Calculated properties

* cubic BaCaSnBiO6 in #216, 3 GPa: hybrid DFT (HSE06) density of states within about 0.2 eV of the Fermi level 0.093 states/eV per atom
* PdCd in Pm-3m: MS2 density of states within about 0.2 eV of the Fermi level 0.398 states/eV per atom
* monoclinic InGeBi in #8, with the lattice vectors of InGeSb: HISS calculated band gap 0.0 eV
* hexagonal nickel antimonide Ni7Sb in #187: AM05 net magnetic moment 0.2 μB/atom
* rhombohedral Ga2Al5P4As3 in #160: PET-MAD-S 1.6 (machine-learned potential) elastic constant C44 39.01 GPa, Poisson's ratio (Hill average) 0.252, Vickers hardness (empirical estimate) 6.650 GPa, longitudinal speed of sound in a polycrystal 6.211 km/s, transverse speed of sound in a polycrystal 3.577 km/s, elastic Debye temperature 425.5 K
* Cu2HPSe4 in P1: PET-OMat-S (machine-learned potential) formation energy -0.1 eV/atom
* B2 PdAl in #221: hybrid DFT (HSE06) elastic constant C44 85.15 GPa, Poisson's ratio (Hill average) 0.342, longitudinal speed of sound in a polycrystal 5.606 km/s, transverse speed of sound in a polycrystal 2.750 km/s, elastic Debye temperature 379.5 K
* HfTi3O8 in Cm, +2% biaxial strain in the (001) plane: DFT (r2SCAN) mean electron effective mass 0.79 m_e